orthorhombic Hf0.5Zr0.5O2(100) on amorphous SiO2, Zr atom (bonded to 6 O at 2.04 to 2.30 Å and 1 Si at 2.76 Å; 2.1 Å from the defect's centre; 1.3 Å into the orthorhombic Hf0.5Zr0.5O2 from the interface) at an O vacancy (charge -2; 0.4 Å into the orthorhombic Hf0.5Zr0.5O2 from the interface) in a stack / HSE06 ΔSCF (remark: atoms' shifts narrowly missed their lab check; one small model of the interface; the alloy is an ordered stand-in) / ΔEB(Zr 3d) relative to the same atom in the defect-free system: -2.11 eV